Calculated properties

Task: estimate the TASK result for O-vacancy defect near the interface of an amorphous HfO2 film on amorphous InGa3Zn2O8 (5.5 Å into the amorphous HfO2 from interface 2, at a site bonded to 4 Hf) (remark: one site in one model; a nearby site is lower; a lower state of another sort isn't counted; a lower structure may be missing; the same calculation in HSE06 missed its lab check).
Answer: effective U for charge state +1 0.58 eV

Q: What does PBE0-D3(BJ)//ωB97X-D3(BJ) give for dissociative attachment of a free electron to an isolated NiO molecule producing Ni and O⁻ (remark: not checked against measurements; the double hybrid and the other functionals disagree)?
A: The thermochemical onset at 0 K is 2.21 eV.

Task: estimate the r2SCAN-D4//ωB97X-D3(BJ) result for gaseous FeF2(CO) (name: carbonyldifluoroiron) (remark: not checked against measurements).
Answer: ionisation energy (vertical) 9.77 eV, adiabatic IE 9.53 eV, EA_v 1.13 eV, EA (adiabatic) 2.17 eV and first VDE of the corresponding monoanion 2.61 eV

Q: What does RPBE-D3//r2SCAN+rVV10 give for aniline adsorbed on amorphous InGaZnO4 with 6.9 OH per nm² (coverage 0.86 per nm², intact) (remark: not checked against measurements; one small patch, and a learned potential made the glass; the surface is metastable, as it has a lower form)?
A: The adsorption energy, negative when adsorption is favourable is -0.95 eV.

Q: What does r2SCAN+rVV10 give for an unsupported (011) nanosheet comprising 8 cationic layers of orthorhombic Pca21-HfO2 (polar axis c, with 2 H2O taken up on each face per 37 Å² cell) (remark: the same calculation in HSE06 missed its lab check; sensitive to the arrangement of H; the k-mesh can miss a band edge)?
A: The ionisation energy from the bulk band edge (polarisation's positive face) is 4.69 eV and the bulk-referenced IP on the negative side of the polarization is 7.13 eV.

Q: What does r2SCAN molecular dynamics give for one impact of a neutral 50 eV Ar atom on rearranged amorphous Si3N4 with F and NH (incident along the normal, on a line that passes 1.77 Å from H 0.7 Å above the top and 1.30 Å from N at the top, slab at 0 K, depths below the host's highest atom, negative above it) (remark: one trajectory, not a mean; a learned potential made the glass)?
A: The distance between the projectile and the closest atom at time 25 fs is 1.52 Å, the distance between the projectile and the closest atom at time 33.1 fs is 1.96 Å, the distance between the projectile and the closest atom at time 58.3 fs is 2.00 Å, the distance between the projectile and the closest atom at time 100.8 fs is 2.27 Å, the distance between the projectile and the closest atom at time 157.3 fs is 2.73 Å and the distance between the projectile and the closest atom at time 190.2 fs is 3.42 Å.

Task: estimate the optB88-vdW//rev-vdW-DF2 result for the reaction HF* → F* + H* on Rh(211) (remark: not checked against measurements).
Answer: ΔE of reaction with adsorbates at infinite separation -0.65 eV

Q: What does RPBE//rev-vdW-DF2 give for the reaction Al(acac)(CH3)* → Al(acac)* + CH3* on Al-terminated θ-CuAl2(001) precovered with 10.9 O per nm² (1.46 nm² cell, acac: acetylacetonate) (remark: the surface itself rearranges; the layer rearranges into a lower form than its reference; an adsorbed state may be short-lived; the layer has a lower arrangement that the search missed; the barrier may be too high, as the path starts above the reactants' lowest state; counts from the reactant's rearranged layer; the top may be too high, as its layer is in a higher form than the reactant's; may include a further rebuilding of the surface; the path may rise further; only an estimate, as no saddle converged)?
A: The activation energy of the reverse reaction from the separately adsorbed products is 3.52 eV.

Q: What does r2SCAN with semicore states give for a Zn atom (bonded to 4 O at 1.92 to 1.99 Å) in amorphous In-Ga-Zn oxide (In:Ga:Zn = 3:1:2) (defect-free, quenched sample 7) (remark: such values missed their lab check; a learned potential made the glass)?
A: The C_Q(⁶⁷Zn) is 9.5 MHz.

Q: What does RPBE on r2SCAN geometries give for Cd_Ir at the (111) CTB in Ir (space group No. 225) (remark: not checked against measurements)?
A: The E_seg at the site nearest the fault plane, negative for binding is -0.154 eV.

Q: What does rev-vdW-DF2//r2SCAN+rVV10 give for trimethylaluminium adsorbed on a full inhibitor layer of aniline (bound by aniline + OH* → C6H6N* + H2O; 4.5 per nm²) on amorphous Al2O3 surface with an OH density of 7.2 nm⁻² (1.11 nm² cell) (remark: not checked against measurements; one patch of a glass that a learned potential made; the slab has a lower form)?
A: The molecular adsorption energy, E(surface + molecule) − E(surface) − E(molecule) is -0.38 eV.

Q: What does transition-state theory on optB88-vdW//r2SCAN+rVV10 give for the reaction AlMe2(OiPr) → AlMe2* + OiPr* (AlMe2(OiPr) = isopropoxodimethylaluminium) on Mo(110) (clean surface) (1.12 nm² cell, gas at 10 Pa) (remark: r2SCAN+rVV10 missed its lab check on sticking probabilities; a lower path may exist; other bonds change too; with estimated vibrations)?
A: The lg(k/s⁻¹) for the reaction starting from the adsorbed state, 250 °C is 7.6.